compound	symmetry	case	method	remark	result
unsupported 6-cation-layer slab model of the rutile (P42/mnm) GeO₂ (110) surface	-	2×1 cell, bare, doped with 1 Hf for Ge per 36 Å² cell, dopants in the outermost cation layer	PBEsol on r2SCAN+rVV10 geometries	not checked against measurements	solution energy (taking up monoclinic HfO2 and giving off rutile GeO2) 1.341 eV per Hf; dopant-induced shift in the vacuum-level step ΔE_vac (dopant side minus far side) -0.20 eV
Zr–N bond cleavage in ZrF₃-NH₂ (a cluster model of an oxidized zirconium nitride surface) by HF in aqueous solution	-	3 further explicit waters, etchant at 1 mol/L, a path on which the metal first binds the new group	ωB97M-V/C-PCM//B3LYP-D4	this method missed its lab check; the metal has fewer neighbors than in many solids, so may react far more easily than its film; the metal may hold too few waters; ωB97M-V's barriers on metals are below measured ones	ΔG‡ at 25 °C (maximum rise in G from the reactants or any prior minimum) 46.0 kJ/mol; log10 of the Eyring rate constant per bond (s⁻¹) at 25 °C and 1 M etchant 4.7
w-AlN	-	V_N-Si_Al, net spin 1 μB at charge -1 and 0 μB at charge -2, in a metastable form at charge -2	HISS	one charge is never the lowest (negative U); such values missed their lab check	photoluminescence linewidth at 0 K for recombination of a valence-band hole with the defect in charge state -2 0.55 eV
decomposition of chemisorbed or physisorbed AlHCl to surface-bound AlCl and H on Al/Ru-terminated RuAl(110)	-	-	rev-vdW-DF2	this method missed its lab check; the top lies below the separated reactants or products	activation energy from the adsorbed reactant 0.03 eV
amorphous phase of In-Ga-Zn-O with 3:1:1 cation stoichiometry	-	In atom (bonded to 6 O; 3.35 Å from the defect) at interstitial H (charge -1; as H on metal; nearest metals Zn at 1.9 Å, In at 1.9 Å, In at 2.1 Å, In at 3.1 Å and In at 3.2 Å)	DFT (r2SCAN)	such values missed their lab check, which had only other elements; a learned potential made the glass; usually not the lowest form at this charge; includes a lasting rearrangement of the glass; the sign means little, as η is near 1	quadrupole coupling constant C_Q of ¹¹⁵In 152 MHz; EFG asymmetry parameter η 0.95
cubic In₂O₃	-	Ir_In defect, S6-symmetric In site, charge +1, 1 unpaired electron, no free-carrier scattering, 1e20 defects/cm³	HSE06 (partly with r2SCAN force constants) + T-matrix and Boltzmann transport	the same calculation in r2SCAN missed its lab check on dopants that give free carriers; the defect's scattering is probably a little low; leaves out scattering by the defect's spin or reorientation	LTC at 300 K with the defect modelled solely by changes in interatomic force constants 12.3 W/(m K)
cubic BP	-	Cr_B defect, charge -1, no free-carrier scattering, 1e20 defects/cm³	HSE06 (partly with r2SCAN force constants) + T-matrix and Boltzmann transport	the same calculation in r2SCAN missed its lab check on dopants that give free carriers; from a small supercell, whose images affect the defect strongly	average inverse phonon lifetime due to defects at 1.5 THz 0.16 ns⁻¹; average inverse phonon lifetime due to defects at 2 THz 0.53 ns⁻¹; average inverse phonon lifetime due to defects at 3 THz 3.5 ns⁻¹; average inverse phonon lifetime due to defects at 4 THz 21 ns⁻¹; average inverse phonon lifetime due to defects at 6 THz 210 ns⁻¹; average inverse phonon lifetime due to defects at 8 THz 170 ns⁻¹
single Co adatom on the Ru(0001) surface alloy with 25 at.% Ir in the outermost layer	-	-	r2SCAN+rVV10	the added element's arrangement is assumed	minimum adatom–Ir distance in the ground-state adsorption geometry 2.43 Å; adatom z coordinate at its ground-state site, with the clean surface's topmost atom at z = 0 1.83 Å; Bader charge in the most favourable adsorption site 0.31 e; absolute Hirshfeld spin moment of the adatom at its most stable site 2.20 μB
amorphous phase of In-Ga-Zn-O with 1:4:1 cation stoichiometry	-	In atom (bonded to 5 O; to 6 O without the defect; 2.35 Å from the defect) at an O vacancy (charge +2; the missing O was bonded to 1 In, 2 Ga and 1 Zn; nearest metals Ga at 1.9 Å, Zn at 2.2 Å, In at 2.3 Å, Ga at 2.4 Å and Ga at 3.5 Å)	DFT (r2SCAN)	not checked against measurements; a learned potential made the glass; includes a lasting rearrangement of the glass; without the cell's charged background, about 0.2 eV higher per unit of positive charge; with the core hole its sign may differ	In 1s BE shift (initial state only) vs. mean In BE of the defect-free film 0.58 eV; initial-state In 1s core-level shift (CLS) from the same atom's binding energy in the pristine structure 0.15 eV
substrate-free ZrO₂ film 6 cation layers thick, cut parallel to the (-111) plane of the monoclinic P21/c crystal	-	with 2 H2O taken up on each face, doped with 2 N for O and 1 O vacancy per 44 Å² cell, dopants in the middle layers	r2SCAN+rVV10	not checked against measurements	average bond-vector change from doping in the 1-from-surface cation layer, both-face mean 0.04 Å; average bond-vector change from doping in the 2-from-surface cation layer, both-face mean 0.08 Å; average bond-vector change from doping in the 3-from-surface cation layer, both-face mean 0.23 Å
tetragonal SrTiO₃	I4/mcm, no. 140	Co_Ti defect, net spin 1 μB at charge 0 and 2 μB at charge -1, in a metastable form at charge -1	DFT (r2SCAN)	the spin is unsure; a lower electronic state was found; the carrier changes its orbital on the way; depends on the cell's size; may include a distortion of the host itself; from an extrapolated curve; such barriers missed their lab check, and real ones can be far lower	classical e⁻ capture barrier (CCD curve crossing, q_initial = 0) 0.00 eV
reaction P(CH₃)₂* → PCH₃* + CH₃* on Al/Cu-terminated θ-CuAl₂(101)	-	-	r2SCAN+rVV10//rev-vdW-DF2	the same calculation in rev-vdW-DF2 missed its lab check; the surface itself rearranges	activation energy from the adsorbed reactant 1.66 eV
gaseous SnH2(thf)	-	name: dihydrido(tetrahydrofuran)tin	G0W0@ωB97X-D3(BJ)//ωB97X-D3(BJ)	not checked against measurements	BE of occupied level 8 (levels counted from the highest, degeneracies grouped) 14.8 eV; BE of occupied level 9 (levels counted from the highest, degeneracies grouped) 15.4 eV; BE of occupied level 10 (levels counted from the highest, degeneracies grouped) 16.4 eV; BE of occupied level 11 (levels counted from the highest, degeneracies grouped) 17.7 eV; BE of occupied level 12 (levels counted from the highest, degeneracies grouped) 17.9 eV; BE of occupied level 13 (levels counted from the highest, degeneracies grouped) 20.4 eV
gaseous CoCp(vtms)	-	name: (cyclopentadienyl)(vinyltrimethylsilane)cobalt	G0W0@ωB97X-D3(BJ)//ωB97X-D3(BJ)	not checked against measurements	BE of occupied level 7 (levels counted from the highest, degeneracies grouped) 8.8 eV; BE of occupied level 8 (levels counted from the highest, degeneracies grouped) 9.3 eV; BE of occupied level 9 (levels counted from the highest, degeneracies grouped) 9.7 eV; BE of occupied level 10 (levels counted from the highest, degeneracies grouped) 9.8 eV; BE of occupied level 11 (levels counted from the highest, degeneracies grouped) 10.2 eV; BE of occupied level 12 (levels counted from the highest, degeneracies grouped) 10.3 eV
AlAs	F-43m	in shear on (001) along [100], other stresses relaxed	RPBE	-	Cauchy shear stress τ under 21% shear deformation 9.96 GPa; Cauchy shear stress τ under 24.5% shear deformation 11.1 GPa; Cauchy shear stress τ under 28% shear deformation 11.9 GPa; Cauchy shear stress τ under 31.5% shear deformation 12.0 GPa; Cauchy shear stress τ under 33.2% shear deformation 11.8 GPa; Cauchy shear stress τ under 35% shear deformation 11.3 GPa
zinc-blende SiGe	-	Cu_Si defect, an ordered alloy, net spin 1 μB at charge 0 and 0 μB at charge -1	HISS	the spin is unsure	configuration-coordinate difference ΔQ between the q = 0 and q = -1 equilibrium geometries 3.71 amu^½ Å; maximum atomic displacement between charge states 0 and -1 0.17 Å